Simulation summary

hexagonal KZnAs (P-6m2, No. 187) by r2SCAN+rVV10 → modulus of rigidity (G) 26 GPa, Young modulus 64 GPa
Na2Ba2O (P63/mmc) by DFT (r2SCAN) → modulus of rigidity (G) 6 GPa, Young modulus 16 GPa